Calculated properties

| Formula | Case | Method | Remark | Reaction energy E$_{rxn}$, non-interacting separate adsorbates [eV] |
|---|---|---|---|---|
| dissociation of adsorbed SiH$_{4}$ into adsorbed SiH$_{3}$ and H on Br-precovered Mo(110) (6.2 Br atoms per nm²) | 1.12 nm² of surface per periodic cell | optB88-vdW//rev-vdW-DF2 | not checked against measurements; an adsorbed state may be short-lived; it may split as it lands | -0.80 |
| reaction Ru(Me-amd)2* → Ru(Me-amd)* + Me-amd* on Ru(0001) | Me-amd: N,N'-dimethylacetamidinate | RPBE//rev-vdW-DF2 | this method puts whole depositions too far uphill | -0.49 |